Relaxed structures from a DFT study of interstitial O near the interface of SiO2 on Si(111)

They can include metastable forms and reference structures, such as a clean host or a free molecule. Learned potentials proposed many of the starting structures, and made any amorphous part.

A periodic cell (H6O86Si182), relaxed in r2SCAN:
274
Lattice="11.5491 0 0 0 13.3358 0 -0.2515 0.7446 30.4363" pbc="T T T"
Si 11.378 13.179 0.43
Si 7.59 0.217 0.624
O 11.355 1.443 0.599
Si 9.463 3.794 0.572
Si 1.985 3.584 0.705
Si 0.027 6.941 0.736
Si 3.794 6.988 0.736
Si 9.483 10.149 0.663
Si 1.86 10.212 0.714
Si 5.571 10.391 0.705
Si 3.714 0.407 0.757
Si 5.656 3.574 0.789
Si 7.561 6.918 0.845
Si 7.652 2.486 1.379
Si 11.435 2.841 1.429
Si 7.494 9.175 1.412
Si 1.844 12.439 1.395
Si 9.448 12.352 1.435
Si 1.927 5.815 1.482
Si 9.56 5.933 1.492
Si 11.458 9.153 1.487
Si 5.636 12.584 1.494
Si 5.653 5.794 1.552
Si 3.767 9.17 1.551
Si 3.781 2.519 1.724
Si 7.628 2.491 3.769
Si 11.455 2.548 3.796
Si 1.869 5.804 3.846
Si 9.564 5.839 3.842
Si 7.586 9.184 3.794
Si 11.454 9.157 3.838
Si 1.814 12.507 3.775
Si 5.666 12.526 3.849
Si 9.534 12.483 3.793
Si 5.674 5.836 3.891
Si 3.759 9.175 3.887
Si 3.771 2.512 4.017
Si 1.801 1.383 4.623
Si 9.544 1.384 4.57
Si 7.626 4.715 4.592
Si 11.475 4.737 4.647
Si 1.83 8.038 4.617
Si 5.688 8.067 4.646
Si 9.513 8.068 4.61
Si 3.734 11.413 4.627
Si 7.599 11.398 4.603
Si 11.455 11.386 4.6
Si 5.722 1.393 4.661
Si 3.769 4.739 4.718
Si 9.546 1.38 6.944
Si 1.821 1.373 6.989
Si 5.716 1.383 7.008
Si 3.773 4.728 7.046
Si 7.632 4.721 6.954
Si 11.478 4.729 6.995
Si 1.842 8.046 6.971
Si 5.699 8.062 6.997
Si 9.534 8.061 6.979
Si 3.756 11.399 6.989
Si 7.617 11.385 6.966
Si 11.46 11.389 6.961
Si 9.546 3.603 7.74
Si 3.766 0.284 7.781
Si 7.634 0.263 7.767
Si 11.446 0.262 7.777
Si 1.839 3.6 7.778
Si 5.718 3.612 7.765
Si 7.616 6.94 7.776
Si 3.768 6.955 7.782
Si 11.466 6.953 7.769
Si 1.826 10.268 7.75
Si 5.689 10.288 7.768
Si 9.54 10.281 7.769
Si 3.775 0.277 10.15
Si 7.632 0.256 10.121
Si 11.45 0.256 10.139
Si 1.851 3.6 10.128
Si 5.732 3.606 10.11
Si 9.553 3.607 10.094
Si -0.063 6.947 10.127
Si 3.778 6.942 10.127
Si 7.623 6.941 10.141
Si 1.828 10.255 10.107
Si 5.702 10.281 10.127
Si 9.553 10.279 10.136
Si -0.089 2.49 10.888
Si 3.8 2.524 10.893
Si 7.648 2.476 10.891
Si 1.861 5.822 10.915
Si 5.691 5.816 10.917
Si 9.562 5.832 10.886
Si 3.764 9.167 10.883
Si 7.63 9.173 10.92
Si 1.836 12.47 10.888
Si 5.706 12.495 10.934
Si -0.089 9.153 10.952
Si 9.527 12.488 10.966
Si -0.076 2.488 13.232
Si 3.823 2.546 13.241
Si 7.671 2.466 13.241
Si 9.585 5.833 13.233
Si 3.768 9.159 13.223
Si 1.836 12.448 13.236
Si 1.882 5.818 13.277
Si 5.692 5.801 13.277
Si -0.093 9.138 13.331
Si 7.644 9.173 13.284
Si 5.713 12.491 13.303
Si 9.51 12.49 13.343
Si 1.892 1.375 13.849
Si 7.667 4.7 13.943
Si 5.724 1.407 14.028
Si -0.051 4.705 14.025
Si 5.7 8.049 13.957
Si 3.774 11.362 14.032
Si 9.58 1.389 14.126
Si 1.873 8.036 14.058
Si 9.516 8.014 14.133
Si -0.114 11.376 14.083
Si 3.774 4.731 14.189
Si 7.594 11.358 14.199
Si 1.942 1.348 16.132
Si 7.702 4.659 16.257
Si 5.703 8.043 16.275
Si 5.729 1.412 16.373
Si -0.012 4.714 16.371
Si 1.895 8.032 16.414
Si 3.753 11.341 16.381
Si 11.387 11.362 16.445
Si 9.621 1.404 16.521
Si 9.485 7.943 16.529
Si 3.783 4.734 16.636
Si 7.559 11.331 16.626
Si 3.812 13.582 17.036
Si 1.781 10.269 17.103
Si 0.089 13.622 17.084
Si 1.822 3.458 17.153
Si 5.81 3.641 17.167
Si 9.626 3.676 17.238
Si 7.457 6.79 17.17
Si -0.031 6.927 17.175
Si 7.622 13.644 17.184
Si 3.866 7.048 17.322
Si 5.569 10.152 17.295
Si 9.501 10.156 17.32
H 3.765 13.613 18.515
O 0.584 0.457 18.661
O 1.525 3.015 18.733
O 6.923 6.472 18.725
O 1.683 10.291 18.737
O 7.44 0.534 18.811
O 6.149 3.877 18.776
O 9.741 3.906 18.877
O 4.159 7.428 18.928
O 5.264 9.839 18.911
O 9.559 9.915 18.965
Si 0.179 6.815 19.505
Si 1.233 1.646 19.555
Si 6.574 5.173 19.664
H 1.216 5.826 19.879
Si 4.563 8.711 19.878
O 10.262 6.276 20.047
O 0.62 8.274 20.122
O 8.005 11.666 20.078
Si 9.535 4.82 20.212
Si 1.641 9.544 20.16
Si 8.062 13.274 20.162
O 2.6 1.141 20.253
O 9.576 13.791 20.339
Si 8.918 10.368 20.381
O 7.944 4.903 20.476
O 3.164 9.169 20.546
O 0.172 1.907 20.738
O 5.331 5.375 20.694
O 8.004 9.236 21.078
O 5.555 8.478 21.162
O 1.147 10.638 21.229
Si 10.677 0.887 21.435
O 10.075 10.718 21.429
O 7.242 13.778 21.424
O 4.828 1.452 21.547
O 10.162 4.144 21.516
Si 3.227 1.503 21.69
O -0.114 12.889 21.927
Si -0.093 11.279 22.017
O 2.737 2.982 22.148
Si 6.731 9.155 22.078
Si 5.22 5.503 22.305
Si 6.078 0.899 22.4
O 1.415 6.796 22.61
O 6.333 10.632 22.617
O 10.055 1.765 22.654
O 6.667 6.086 22.709
O 3.968 6.433 22.781
O 2.722 13.783 22.818
Si 10.442 3.338 22.872
H 0.619 7.183 22.981
O 5.156 4.097 23.1
O 0.43 3.472 23.265
O 5.587 13.004 23.299
O 6.685 2.022 23.377
Si 1.995 3.392 23.538
O 7.113 8.4 23.484
O 0.025 10.811 23.545
Si 2.583 6.329 23.635
Si 6.056 11.589 23.887
O 9.649 3.992 24.099
O 2.484 4.796 24.112
Si 7.038 6.884 24.05
Si 6.023 3.252 24.168
Si 2.284 0.686 24.366
O 0.766 13.538 24.547
O 2.319 2.271 24.656
O 8.433 6.311 24.676
H 9.87 12.961 24.682
O 4.842 11.061 24.807
O 7.213 4.046 24.904
O 2.323 10.851 24.944
O 7.345 11.79 24.861
O 2.412 7.147 25.032
Si 0.739 10.567 24.961
Si 8.658 4.74 25.102
O 5.809 6.615 25.097
O 5.003 2.744 25.313
O 0.596 9.009 25.308
O 3.297 13.238 25.349
Si 11.091 13.03 25.479
Si 3.555 11.657 25.582
O 0.027 11.563 26.02
Si 1.508 7.942 26.109
Si 7.558 12.052 26.448
O 9.216 4.612 26.618
O 10.861 0.726 26.686
Si 5.708 6.169 26.661
O 7.549 13.629 26.807
Si 4.938 3.141 26.882
O 8.965 11.379 26.895
O 5.626 4.6 27.006
O 0.392 7.136 26.989
O 7.092 6.726 27.241
O 2.518 8.621 27.179
O 3.77 11.45 27.175
O 4.394 6.801 27.321
O 6.384 11.367 27.298
O 3.453 3.224 27.486
O 5.702 1.988 27.714
O 8.175 2.609 27.848
O 10.633 9.383 27.762
Si 7.171 1.377 27.95
O 8.039 9.163 27.883
Si -0.166 1.452 28.015
O 1.419 1.709 27.987
Si 9.324 3.713 27.968
Si 3.812 8.123 28.016
O 4.963 9.25 27.972
Si 9.262 10.23 27.994
Si 5.041 10.863 27.996
O 10.726 2.927 28.081
O 9.51 7.046 28.122
Si 10.934 7.805 28.079
Si 7.988 7.585 28.23
Si 2.559 2.615 28.678
O 11.024 13.767 29.235
O 9.147 4.553 29.346
O 7.267 0.725 29.425
O 0.039 7.667 29.543
O 3.416 7.782 29.533
O 9.285 10.917 29.452
O 5.045 11.348 29.527
O 3.432 1.593 29.599
O 1.937 3.849 29.554
H 5.247 4.344 29.742
O 7.298 7.408 29.661
H 1.631 10.905 29.658

A periodic cell (H6O86Si182, charge +1, net moment 1 μB), relaxed in r2SCAN:
274
Lattice="11.5491 0 0 0 13.3358 0 -0.2515 0.7446 30.4363" pbc="T T T"
Si 9.528 3.587 0.539
Si 7.575 0.204 0.618
Si 4.043 0.568 0.595
O 2.702 13.011 0.554
Si 11.304 0.266 0.706
Si 1.974 3.465 0.706
Si 11.516 6.824 0.735
Si 3.721 6.921 0.725
Si 1.691 10.122 0.739
Si 5.537 10.344 0.665
Si 9.53 10.254 0.673
Si 5.694 3.66 0.808
Si 7.592 6.858 0.831
Si 7.532 9.173 1.331
Si 7.632 2.454 1.386
Si 11.469 2.496 1.413
Si 1.871 5.71 1.502
Si 9.559 5.756 1.479
Si 11.363 9.028 1.528
Si 3.688 9.147 1.501
Si 1.543 12.325 1.481
Si 5.699 12.52 1.501
Si 9.451 12.464 1.48
Si 5.646 5.853 1.594
Si 3.852 2.568 1.746
Si 7.582 9.152 3.739
Si 7.626 2.467 3.776
Si 11.457 2.489 3.794
Si 9.557 5.788 3.835
Si 3.739 9.14 3.849
Si 1.804 12.47 3.824
Si 5.663 12.502 3.85
Si 9.504 12.477 3.83
Si 1.848 5.765 3.859
Si 5.66 5.819 3.919
Si 11.429 9.114 3.864
Si 3.776 2.479 4.029
Si 1.806 1.353 4.645
Si 9.54 1.369 4.603
Si 7.618 4.689 4.604
Si 11.466 4.685 4.648
Si 1.823 8.007 4.62
Si 9.489 8.025 4.609
Si 5.682 8.058 4.634
Si 3.738 11.371 4.625
Si 7.585 11.355 4.606
Si 11.43 11.355 4.62
Si 5.73 1.366 4.674
Si 3.757 4.71 4.734
Si 1.817 1.354 7.005
Si 5.711 1.357 7.017
Si 9.537 1.365 6.967
Si 7.619 4.699 6.964
Si 11.466 4.694 6.995
Si 1.833 8.021 6.971
Si 9.513 8.028 6.977
Si 5.689 8.051 6.99
Si 3.751 11.37 6.987
Si 7.605 11.354 6.968
Si 11.441 11.361 6.974
Si 3.762 4.707 7.057
Si 7.63 0.236 7.774
Si 11.442 0.241 7.788
Si 3.764 0.258 7.787
Si 1.832 3.581 7.796
Si 5.71 3.589 7.776
Si 9.536 3.587 7.761
Si 3.764 6.939 7.785
Si 7.599 6.919 7.784
Si 11.456 6.926 7.762
Si 1.819 10.246 7.753
Si 5.682 10.269 7.783
Si 9.527 10.251 7.778
Si 1.841 3.587 10.141
Si 5.721 3.591 10.118
Si 9.542 3.594 10.108
Si -0.072 6.929 10.121
Si 3.771 6.929 10.13
Si 7.609 6.927 10.148
Si 1.82 10.241 10.108
Si 5.692 10.267 10.138
Si 9.541 10.26 10.142
Si 7.624 13.573 10.126
Si 11.442 13.577 10.148
Si 3.768 0.26 10.154
Si 3.793 2.509 10.903
Si 7.64 2.46 10.899
Si 11.453 2.478 10.901
Si 1.855 5.813 10.923
Si 5.682 5.802 10.928
Si 9.555 5.822 10.892
Si 3.757 9.155 10.891
Si 7.622 9.16 10.932
Si 1.831 12.457 10.895
Si 5.701 12.483 10.947
Si 11.455 9.138 10.953
Si 9.521 12.473 10.974
Si -0.085 2.482 13.242
Si 3.813 2.539 13.249
Si 7.66 2.456 13.246
Si 9.579 5.827 13.235
Si 3.757 9.153 13.229
Si 1.828 12.442 13.239
Si 1.874 5.814 13.284
Si 5.682 5.793 13.286
Si -0.101 9.13 13.329
Si 7.634 9.168 13.292
Si 5.705 12.484 13.314
Si 9.499 12.483 13.349
Si 1.886 1.368 13.862
Si 7.665 4.693 13.946
Si 5.716 1.402 14.042
Si -0.055 4.702 14.037
Si 5.693 8.045 13.964
Si 3.767 11.358 14.042
Si 9.573 1.385 14.135
Si 1.867 8.034 14.07
Si 9.513 8.009 14.133
Si -0.117 11.37 14.084
Si 3.767 4.726 14.204
Si 7.59 11.355 14.215
Si 1.93 1.347 16.145
Si 7.698 4.659 16.257
Si 5.693 8.048 16.278
Si 5.714 1.417 16.384
Si -0.016 4.72 16.384
Si 1.883 8.04 16.423
Si 3.743 11.346 16.387
Si 11.38 11.366 16.439
Si 9.605 1.412 16.526
Si 9.485 7.944 16.52
Si 3.771 4.737 16.65
Si 7.557 11.338 16.642
Si 1.774 10.28 17.122
Si 0.073 13.626 17.091
Si 3.803 13.585 17.053
Si 1.816 3.456 17.173
Si 5.808 3.65 17.176
Si 7.462 6.8 17.159
Si -0.034 6.934 17.19
Si 7.612 13.658 17.202
Si 9.625 3.686 17.257
Si 3.859 7.059 17.331
Si 5.566 10.162 17.301
Si 9.509 10.154 17.317
H 3.758 13.611 18.532
O 0.541 0.46 18.67
O 1.516 3.004 18.746
O 6.943 6.488 18.713
O 7.429 0.568 18.823
O 6.16 3.892 18.777
O 1.656 10.318 18.752
O 9.743 3.921 18.892
O 4.143 7.454 18.929
O 5.248 9.86 18.91
O 9.602 9.894 18.955
Si 0.173 6.837 19.523
Si 1.202 1.64 19.571
Si 6.581 5.197 19.657
H 1.214 5.848 19.886
Si 4.545 8.736 19.881
O 8.044 11.67 19.982
O 10.256 6.296 20.054
O 0.61 8.297 20.136
Si 9.535 4.838 20.228
Si 1.622 9.575 20.181
Si 8.053 13.271 20.161
O 2.556 1.102 20.263
Si 8.935 10.374 20.351
O 9.544 13.83 20.378
O 7.941 4.918 20.48
O 3.149 9.2 20.549
O 5.321 5.437 20.65
O 0.144 1.922 20.75
O 7.992 9.259 21.031
O 5.545 8.502 21.154
O 1.127 10.663 21.255
O 10.061 10.742 21.424
O 7.203 13.662 21.439
Si 10.649 0.917 21.472
O 4.8 1.351 21.521
O 10.167 4.178 21.537
Si 3.205 1.452 21.694
Si 6.731 9.193 22.046
Si -0.118 11.305 22.041
O -0.146 12.917 21.965
O 2.778 2.95 22.147
Si 5.213 5.563 22.261
Si 6.053 0.853 22.397
O 1.386 6.755 22.595
O 6.322 10.671 22.573
O 10.047 1.812 22.689
O 6.66 6.155 22.655
O 3.951 6.469 22.753
O 2.678 13.757 22.835
Si 10.483 3.376 22.89
O 5.173 4.132 23.006
H 0.581 7.115 22.974
O 0.484 3.456 23.238
O 6.665 2.032 23.298
O 5.584 13.015 23.378
Si 2.045 3.381 23.535
O 7.141 8.457 23.451
Si 2.572 6.328 23.619
O -0.024 10.838 23.571
Si 6.049 11.569 23.889
Si 7.049 6.937 24
Si 6.049 3.295 24.067
O 9.769 4.078 24.142
O 2.531 4.792 24.096
Si 2.29 0.682 24.395
O 8.435 6.36 24.643
O 0.767 13.574 24.64
O 2.368 2.27 24.665
O 7.274 4.073 24.743
O 4.828 11.015 24.784
O 2.298 10.846 24.919
O 7.349 11.715 24.86
O 5.801 6.672 25.023
O 2.368 7.147 25.012
Si 0.711 10.573 24.973
H 9.873 13.124 24.953
Si 8.675 4.791 25.06
O 5.064 2.869 25.272
O 0.56 9.014 25.316
O 3.313 13.214 25.351
Si 3.546 11.625 25.56
Si 11.154 13.072 25.653
Si 1.465 7.93 26.098
O 0.036 11.552 26.069
Si 7.542 11.958 26.451
O 9.105 4.645 26.616
Si 5.742 6.309 26.604
Si 5.117 3.3 26.827
O 7.507 13.528 26.825
O 8.947 11.293 26.915
O 11.091 0.659 26.964
O 5.849 4.742 26.957
O 0.346 7.116 26.973
O 7.032 7.092 27.139
O 2.468 8.591 27.191
O 3.753 11.399 27.153
O 4.365 6.8 27.26
O 6.366 11.229 27.262
O 3.629 3.421 27.431
O 5.952 2.185 27.632
O 8.54 2.372 27.79
O 10.983 3.164 27.835
O 10.639 9.365 27.819
Si 7.303 1.366 27.916
Si 9.451 3.691 27.881
Si 3.752 8.07 28.026
Si 5.01 10.819 27.994
Si 0.042 1.677 28.093
O 1.65 1.796 28.07
O 9.457 7.047 28.09
Si 10.903 7.771 28.08
O 4.887 9.213 28.083
Si 9.324 10.275 28.109
Si 7.965 7.637 28.299
O 8.081 9.248 28.311
Si 2.804 2.768 28.644
O 9.212 4.414 29.321
O 7.257 0.761 29.418
O 11.072 1.07 29.5
O 3.881 1.896 29.506
O 2.085 3.929 29.548
O -0.006 7.578 29.548
O 3.35 7.641 29.523
O 9.491 11.121 29.477
O 5.042 11.386 29.501
O 7.258 7.2 29.671
H 1.448 10.901 29.684
H 5.273 4.433 29.766

A periodic cell (H6O86Si182, charge +1, net moment 1 μB), relaxed in r2SCAN:
274
Lattice="11.5491 0 0 0 13.3358 0 -0.2515 0.7446 30.4363" pbc="T T T"
Si 11.157 0.447 0.48
Si 9.551 3.656 0.509
O 1.008 12.983 0.458
Si 7.648 0.206 0.604
Si 9.638 10.243 0.64
Si 1.979 3.424 0.721
Si 0.062 6.883 0.709
Si 3.815 6.878 0.731
Si 2.007 10.119 0.735
Si 5.665 10.307 0.687
Si 3.912 0.354 0.764
Si 5.705 3.57 0.787
Si 7.642 6.856 0.834
Si 7.686 2.456 1.366
Si 11.447 2.558 1.422
Si 7.65 9.157 1.353
Si 2.149 12.329 1.434
Si 1.934 5.695 1.469
Si 9.634 5.814 1.458
Si 0.007 9.122 1.464
Si 5.773 12.502 1.489
Si 9.526 12.454 1.455
Si 5.713 5.773 1.567
Si 3.881 9.055 1.566
Si 3.856 2.471 1.727
Si 7.677 2.462 3.759
Si 11.493 2.481 3.793
Si 1.901 5.755 3.832
Si 9.613 5.786 3.815
Si 7.653 9.142 3.751
Si 11.512 9.123 3.816
Si 1.888 12.465 3.792
Si 5.734 12.484 3.843
Si 9.577 12.471 3.806
Si 5.713 5.798 3.898
Si 3.824 9.122 3.893
Si 3.823 2.465 4.016
Si 1.854 1.342 4.629
Si 9.582 1.358 4.596
Si -0.031 4.679 4.635
Si 7.674 4.681 4.59
Si 1.883 7.996 4.607
Si 5.76 8.031 4.644
Si 9.574 8.024 4.585
Si 7.66 11.35 4.6
Si 3.806 11.367 4.63
Si 11.508 11.355 4.588
Si 5.78 1.354 4.658
Si 3.808 4.698 4.714
Si -0.051 11.357 6.95
Si 1.857 1.344 6.991
Si 5.755 1.349 7.003
Si 9.578 1.354 6.959
Si -0.038 4.689 6.984
Si 3.806 4.695 7.041
Si 7.668 4.691 6.951
Si 1.881 8.011 6.96
Si 5.749 8.031 6.994
Si 9.576 8.024 6.958
Si 7.66 11.347 6.961
Si 3.804 11.362 6.989
Si 1.867 10.238 7.744
Si -0.065 0.231 7.777
Si 7.671 0.228 7.769
Si 3.806 0.253 7.778
Si 1.875 3.571 7.782
Si 5.755 3.582 7.763
Si 9.582 3.578 7.751
Si -0.043 6.917 7.759
Si 3.812 6.927 7.776
Si 7.663 6.909 7.777
Si 9.585 10.246 7.764
Si 5.736 10.256 7.775
Si 3.799 0.254 10.145
Si 1.872 3.579 10.129
Si 5.754 3.584 10.107
Si 9.575 3.587 10.1
Si -0.038 6.921 10.118
Si 3.804 6.919 10.121
Si 7.651 6.918 10.142
Si 1.853 10.232 10.1
Si 5.729 10.256 10.131
Si 9.579 10.253 10.13
Si -0.076 13.569 10.137
Si 7.654 13.566 10.12
Si -0.065 2.469 10.893
Si 3.823 2.503 10.894
Si 7.671 2.454 10.893
Si 1.888 5.803 10.918
Si 5.718 5.796 10.919
Si 9.592 5.814 10.894
Si 3.79 9.146 10.883
Si 7.659 9.152 10.926
Si 1.861 12.45 10.887
Si 5.731 12.474 10.938
Si -0.062 9.13 10.95
Si 9.551 12.466 10.966
Si -0.067 2.476 13.237
Si 3.83 2.534 13.241
Si 7.678 2.451 13.24
Si 9.601 5.822 13.239
Si 3.777 9.146 13.223
Si 1.843 12.435 13.232
Si 1.893 5.804 13.28
Si 5.702 5.787 13.278
Si -0.084 9.123 13.327
Si 7.656 9.159 13.288
Si 5.722 12.477 13.303
Si 9.515 12.477 13.34
Si 1.904 1.362 13.859
Si 7.682 4.688 13.945
Si 5.732 1.396 14.032
Si -0.036 4.694 14.039
Si 5.712 8.038 13.962
Si 3.782 11.353 14.032
Si 9.59 1.379 14.131
Si 1.884 8.027 14.064
Si 9.529 8.004 14.145
Si -0.105 11.364 14.082
Si 3.787 4.72 14.2
Si 7.606 11.348 14.207
Si 1.933 1.34 16.143
Si 7.698 4.655 16.256
Si 5.696 8.041 16.278
Si 5.716 1.41 16.372
Si -0.014 4.712 16.386
Si 1.883 8.033 16.416
Si 3.741 11.344 16.376
Si 11.371 11.359 16.439
Si 9.608 1.407 16.523
Si 9.483 7.937 16.538
Si 3.776 4.73 16.648
Si 7.554 11.331 16.632
Si 1.77 10.276 17.106
Si 0.075 13.619 17.09
Si 3.806 13.582 17.053
Si 1.819 3.449 17.175
Si 5.811 3.639 17.174
Si 7.455 6.789 17.174
Si -0.03 6.926 17.194
Si 7.612 13.65 17.191
Si 9.622 3.683 17.259
Si 3.858 7.055 17.328
Si 5.558 10.159 17.292
Si 9.497 10.152 17.337
H 3.761 13.612 18.533
O 1.519 2.996 18.747
O 6.915 6.467 18.72
O 1.643 10.321 18.733
O 0.541 13.791 18.669
O 7.413 0.557 18.808
O 6.162 3.869 18.776
O 9.721 3.925 18.893
O 4.13 7.454 18.927
O 5.224 9.865 18.899
O 9.557 9.917 18.979
Si 0.153 6.842 19.531
Si 1.188 1.638 19.577
Si 6.557 5.175 19.668
H 1.187 5.858 19.925
Si 4.517 8.745 19.872
O 10.225 6.306 20.04
O 7.988 11.678 20.033
O 0.576 8.312 20.126
Si 9.513 4.845 20.229
Si 1.593 9.586 20.166
Si 8.019 13.283 20.164
O 2.53 1.098 20.29
Si 8.896 10.388 20.384
O 9.523 13.814 20.364
O 7.92 4.915 20.495
O 3.117 9.204 20.536
O 0.111 1.93 20.735
O 5.283 5.383 20.653
O 5.508 8.524 21.149
O 7.962 9.272 21.077
O 1.098 10.687 21.224
O 10.035 10.758 21.445
O 7.168 13.742 21.419
Si 10.618 0.924 21.46
O 10.162 4.193 21.532
O 4.76 1.419 21.553
Si 3.162 1.477 21.722
Si -0.133 11.322 22.038
O -0.166 12.934 21.966
Si 6.673 9.221 22.061
O 2.686 2.968 22.156
Si 5.14 5.544 22.262
Si 6.029 0.911 22.402
O 1.312 6.811 22.62
O 6.272 10.706 22.575
O 9.987 1.816 22.662
O 6.571 6.168 22.655
O 3.874 6.464 22.714
Si 10.412 3.378 22.892
O 2.658 13.78 22.871
H 0.535 7.211 23.017
O 5.078 4.141 23.063
O 6.644 2.086 23.308
O 0.398 3.444 23.3
O 5.568 13.061 23.371
O 7.018 8.479 23.477
Si 1.968 3.4 23.553
Si 2.514 6.354 23.611
O 0.002 10.852 23.562
Si 6.024 11.615 23.89
Si 6.952 6.951 24.001
Si 5.976 3.304 24.111
O 9.64 4.069 24.114
O 2.441 4.822 24.093
Si 2.256 0.714 24.426
O 8.374 6.405 24.578
O 2.329 2.304 24.685
O 0.73 13.61 24.662
O 7.163 4.137 24.789
O 4.812 11.078 24.808
O 7.334 11.757 24.845
H 9.846 13.036 24.808
Si 8.586 4.846 25.027
O 2.381 7.178 25.008
Si 0.712 10.59 24.978
O 2.295 10.876 24.963
O 5.742 6.639 25.057
O 5.018 2.788 25.305
O 0.565 9.028 25.308
O 3.276 13.257 25.396
Si 3.535 11.671 25.602
Si 11.075 13.058 25.596
Si 1.47 7.948 26.096
O 0.006 11.565 26.057
Si 7.55 12.005 26.433
O 9.007 4.795 26.583
Si 5.678 6.227 26.631
O 7.559 13.578 26.8
Si 5.004 3.175 26.878
O 0.347 7.118 26.948
O 8.946 11.309 26.876
O 10.86 13.99 26.887
O 5.662 4.655 26.998
O 7.016 6.923 27.178
O 2.461 8.608 27.2
O 3.762 11.443 27.192
O 4.33 6.79 27.287
O 6.373 11.312 27.272
O 3.523 3.158 27.507
O 10.88 3.251 27.541
O 5.851 2.075 27.698
O 8.386 2.54 27.707
Si 9.376 3.799 27.799
O 10.628 9.36 27.776
Si 7.293 1.391 27.906
Si -0.21 1.751 27.95
Si 3.764 8.1 28.015
O 4.921 9.223 27.982
Si 9.298 10.253 28.044
Si 5.034 10.833 27.993
O 1.392 1.717 28.07
O 9.468 7.044 28.097
Si 10.909 7.774 28.059
O 8.049 9.216 28.154
Si 7.958 7.604 28.261
Si 2.622 2.554 28.696
O 10.562 1.414 29.339
O 9.269 4.451 29.288
O 7.36 0.776 29.402
O 9.451 11.067 29.433
O 0.032 7.601 29.514
O 3.404 7.726 29.536
O 5.085 11.312 29.529
O 3.495 1.52 29.606
O 2.017 3.801 29.567
H 5.288 4.342 29.742
O 7.281 7.247 29.67
H 1.786 10.867 29.679
